Calculated properties

According to DFT (LDA), R-Nb2O5 (uniaxial strain ∥ [001]: -1.2%) has an electron effective mass of 0.47 electron masses. Measurements on Nb2O5 (α) find an electron mass of 4 m_e (oxygen-deficient, n-type, Seebeck effect). At the rMGGAC level, C5FeS5 (C2/c) (remark: doubtful) shows an electron effective mass of 3.47 electron masses. At the hybrid DFT (HSE06) level, K2InAsI6 (R3) shows an electron effective mass of 0.21 electron masses. At the vdW-DF2 level, ZnPb4SeTe4 (Imm2) shows an electron effective mass of 0.68 electron masses. At the rVV10 level, C8H20Cl4Se2Sn (P2_1/c, no. 14) shows an electron effective mass of 1.53 electron masses. According to vdW-DF-C09, BrFeN3O3 (P6_3mc, no. 186) (pressure: 2 GPa) (remark: doubtful) has an electron effective mass of 5.16 electron masses. According to HSEsol, C10H8Cl2CuI2N2 (P-1, no. 2) (uniaxial strain ∥ [100]: +0.5%) (remark: doubtful) has an electron effective mass of 2.77 electron masses. At the r²SCAN+D4 level, C2H8IN (C2/m, no. 12) shows an electron effective mass of 0.80 electron masses.